DD-PBE0 run on substitutional nitrogen impurity (N_O) in amorphous InGaZnO4, in place of O that had bonds to Ga (1.86 Å), In (2.17 Å) and Zn (2.18 and 2.19 Å), n-type limit (EF at CBM), ½N2 and ½O2 reservoirs (remark: a learned potential made the glass; not checked against measurements, and a related check on crystals missed; a single hole may be bound too weakly; one site in one model) finished: energy of formation for charge state 0 = 4.45 eV
r²SCAN with a full core hole run on amorphous In-Ga-Zn oxide (In:Ga:Zn = 4:2:3), O atom (neighbours Zn at 1.91 Å (which has 4 O), Zn at 2.04 Å (5 O), In at 2.12 Å (6 O)), defect-free, quenched sample 4, rearranged to a lower form, 1 eV broadening, energy scale calibrated to ZnO's measured peak (remark: not checked against measurements; a learned potential made the glass) finished: O K-edge σ_abs at peak 1 of 2 = 0.94 Mb, σ_peak (O K-edge, 2nd of 2 peaks) = 0.47 Mb
B3LYP-D4/C-PCM run on second transition state in the aqueous oxidation of the Si-H bond of Si(OSiH3)(SiH3)2-H (a cluster model of silicon's native oxide) by HO2⁻, 3 further explicit waters, etchant at 1 mol/L, multistep oxidation; at this point: H-O forms, Si-H breaks and O-O breaks finished: d(Si–H) for the bond to the leaving group = 1.639 Å, imaginary frequency (absolute value) = 646 1/cm
RPBE run on isolated Co adatom on Cu(111) under 1.5% biaxial tensile strain (remark: not checked against measurements) finished: hopping barrier along the easiest diffusion direction = 0.047 eV
r2SCAN meta-GGA run on amorphous InGaO_x (In/Ga = 2/1), O atom (neighbours Ga at 1.97 Å (which has 5 O), In at 2.09 Å (6 O), In at 2.10 Å (5 O); 3.15 Å from the defect) at an O vacancy (charge +1; the missing O was bonded to 3 In; nearest metals In at 1.9 Å, In at 2.1 Å, In at 2.3 Å, In at 3.4 Å and In at 3.4 Å) (remark: a learned potential made the glass; this form is never the stable one in HSE06) finished: l = 0 component of the spin population in the atom's PAW augmentation sphere = 0.006 electrons, p-electron spin moment of the atom within its PAW sphere = 0.067 electrons
transition-state theory on optB88-vdW//r²SCAN+rVV10 run on amorphous Al2O3 with 7.2 OH per nm², reaction O-H* + Mo(PhEt)2 → O-Mo(PhEt)(PhEt·H)* (Mo(PhEt)2 = bis(ethylbenzene)molybdenum) at a full inhibitor layer of acetylacetone (enol) (bound by Hacac + OH* → C5H7O2* + H2O; 3.6 per nm²), 1.11 nm² cell, gas at 10 Pa (remark: not checked against measurements; a higher saddle may lie on the way; crowded by its periodic images; one patch of a glass that a learned potential made; the product can fall back, so it assumes a further step that takes 1 s; the slab has a lower form; with estimated vibrations) finished: log10 of the site-normalized net reaction rate in s⁻¹ at 150 °C, with competing channels neglected = -45.0, log10 of the site-normalized net reaction rate in s⁻¹ at 250 °C, with competing channels neglected = -37.5, log10 of the site-normalized net reaction rate in s⁻¹ at 350 °C, with competing channels neglected = -34.0
rev-vdW-DF2 run on I atom adsorbed on the W(110) surface finished: ΔZPVE on adsorption = 0.02 eV, Bader charge on the adsorbate (net) = -0.35 e, work function shift on adsorption at 1 adsorbate per 1.14 nm² = -0.31 eV, highest harmonic wavenumber of the adsorbate = 125 1/cm
rev-vdW-DF2//r²SCAN+rVV10 run on germanium (100) surface, initially bare with p(2×2) buckled dimers, with 1.6 × 10¹⁴ F atoms/cm² adsorbed, lateral cell area of 1.28 nm² (remark: r2SCAN+rVV10 missed its lab check on level shifts) finished: vacuum-level shift ΔE_vac from the unmodified surface, with the slab-interior potential as reference = 0.57 eV
TASK run on hydrogen interstitial near the heterointerface of an amorphous HfO2 film on amorphous SiO2, site in a-SiO2 at 2.5 Å from interface no. 2, bound to 1 O in the +1 state and to 1 Si in the -1 state (remark: one site in one model; shallow levels aren't counted; includes a wider rearrangement of the stack) finished: stable charge state q at EF = EV (amorphous HfO2) = 1 e, stable charge state with the Fermi level at the conduction band minimum of a-HfO2 = -1 e
PBEsol on r²SCAN geometries run on V_Cu in a-Cu50Ta50, arithmetic mean over sites (remark: not checked against measurements; a learned potential made the glass; only 2 sites gave a value; sites were chosen for an easy hop of the host's atom) finished: energy barrier for a neighboring Cu atom to hop into the vacancy = 0.73 eV
r2SCAN meta-GGA run on interstitial B atom at the coincidence interface formed by the Al3Sc(111) and Ti(0001) surfaces, lowest-energy interstitial configuration, solute areal density 1/(0.87 nm²), 1-to-4 surface-cell match at 0° rotation, Ti strained -1.6% and -1.6% to fit (remark: not checked against measurements; an idealized interface, with no sites tried inside the Ti) finished: segregation energy relative to an interstitial site in bulk Al3Sc (negative = favourable) = -1.24 eV
harmonic transition-state theory on rev-vdW-DF2 run on the reaction CH2CH(CH2)O* → CH2CHCH2* + O* on Ir(111) (remark: this method missed its lab check on barriers) finished: log10 kf(200 °C) in s⁻¹ = 2.0, log10 kf(300 °C) in s⁻¹ = 4.0, log10 kf(400 °C) in s⁻¹ = 5.4, log10(k_rev/s⁻¹) at 300 °C, per site at unit coverages = -0.7
PBEsol ΔSCF on r²SCAN+rVV10 geometries run on bare RuAl(110) surface, N atom (bonded to 2 C and Ti; N-C 1.43 to 1.44 Å, N-Ti 1.95 Å) of intact adsorbed Ti(NMe2)4, surface coverage 1.00 nm⁻² (remark: its lab check passed, but had no case like this) finished: BE(N 1s) relative to the Fermi edge with single-line experimental calibration = 398.31 eV
HSE06 hybrid DFT run on Ga-doped wurtzite Al0.83Sc0.17N with Ga on 16.7% of cation sites, unstressed, disorder represented by a single Al32Sc8Ga8N48 quasirandom cell finished: open-circuit longitudinal sound velocity along the c axis = 9.29 km s⁻¹
r²SCAN with half a core hole run on amorphous In-Ga-Zn-O (In:Ga:Zn = 1:1:4), O atom (neighbours Ga at 1.94 Å (which has 5 O), Zn at 2.00 Å (4 O), Zn at 2.11 Å (5 O), In at 2.11 Å (5 O)), sample 1, generated by quenching, no defect introduced, smeared by 1 eV, energy axis anchored to the peak position measured for ZnO (remark: not checked against measurements; a learned potential made the glass) finished: O K-edge σ_abs at peak 1 of 2 = 1.07 Mb, σ_peak (O K-edge, 2nd of 2 peaks) = 0.94 Mb
r²SCAN+rVV10 run on methylated amorphous SiO2 as a model for SiOCH, with 2.8 Si–CH3 nm⁻² and 1.4 OH nm⁻², reaction O-H* + Ru(tmm)(CO)3 → O-Ru(CO)3(tmm·H)* (Ru(tmm)(CO)3 = tricarbonyl(trimethylenemethane)ruthenium) at a full inhibitor layer of pivalic acid (bound by tBuCOOH + OH* → C5H9O2* + H2O; 0.7 per nm²), lateral cell area: 1.45 nm² (remark: one patch of a glass that a learned potential made; the slab may have a lower form) finished: atoms-in-molecules (AIM) charge of the reacting O atom at the transition state = -1.47 e, atoms-in-molecules (AIM) charge of the reacting H atom at the transition state = 0.60 e, atoms-in-molecules (AIM) charge of the reacting Ru atom at the transition state = 0.95 e, atoms-in-molecules (AIM) charge of the reacting C atom at the transition state = -0.14 e